{"formula": "Sr2SnTiO6", "sg": "I4/m, #87", "xc": "r2SCAN+rVV10", "remark": "doubtful: it includes the strain energy of another functional's geometry", "formation energy [eV per atom]": -3.07}
{"formula": "BiAlO3", "sg": "R3m, #160", "xc": "MACE-MPA-0+D3(BJ) (machine-learned potential)", "formation energy [eV per atom]": -2.33}
{"formula": "Ga6P3As2Sb", "sg": "Cm, #8", "xc": "PBEsol", "formation energy [eV per atom]": -0.29}
{"formula": "BaAl2ZrO6", "sg": "P4/mmm", "xc": "r²SCAN", "formation energy [eV per atom]": -3.22}
{"formula": "TiMo2NbS8", "sg": "P3m1, #156", "xc": "PBEsol", "remark": "doubtful: it includes the strain energy of another functional's geometry", "formation energy [eV per atom]": -1.09}
{"formula": "LaZn3C2", "sg": "P6/mmm, #191", "xc": "PET-OMat-S (machine-learned potential)", "formation energy [eV per atom]": 0.65}
{"formula": "In4AlAsSb4", "sg": "R3m, #160", "xc": "TPSS", "remark": "doubtful: it includes the strain energy of another functional's geometry", "formation energy [eV per atom]": -0.09}
{"formula": "W4S4Se3Te", "sg": "Pm, #6", "xc": "r2SCAN+rVV10", "formation energy [eV per atom]": -0.72}
{"formula": "ordered LiBr0.5Cl0.5", "sg": "Imma, #74", "xc": "PBEsol", "formation energy [eV per atom]": -1.76}
{"formula": "ordered Sn0.5Si0.5C", "sg": "P63mc, #186", "xc": "PET-OMat-S+D3(BJ) (machine-learned potential)", "formation energy [eV per atom]": 0.36}
{"formula": "Cu2GeSTe2", "sg": "P3m1, #156", "xc": "PET-MAD-S 1.6 (machine-learned potential)", "formation energy [eV per atom]": -0.01}
{"formula": "Mg3CdZn2S6", "sg": "Pm, #6", "xc": "r²SCAN", "formation energy [eV per atom]": -1.27}